We ran DFT-r2SCAN on a Zn atom (neighbours O at 1.93, 1.97, 2.01 and 2.10 Å; nearest metal Zn at 3.05 Å; 4.52 Å from the defect) at an O vacancy holding one H (charge 0; as H on metal; the missing O was bonded to 2 Ga and 1 Zn; nearest metals Ga at 1.9 Å, Zn at 2.5 Å, Ga at 2.9 Å, Ga at 3.0 Å and In at 3.6 Å) in amorphous InGaZnO$_{4}$ (remark: not checked against measurements; a learned potential made the glass; the isotropic part lacks core polarization; this form is never the stable one in HSE06) and found that its ⁶⁷Zn isotropic hyperfine parameter A$_{iso}$ is 12.8 MHz, its zinc-67 principal hyperfine parameter A of smallest magnitude is 11.8 MHz, its principal ⁶⁷Zn hyperfine coupling constant of intermediate magnitude is 12.5 MHz and its principal ⁶⁷Zn hyperfine coupling constant of largest magnitude is 14.2 MHz.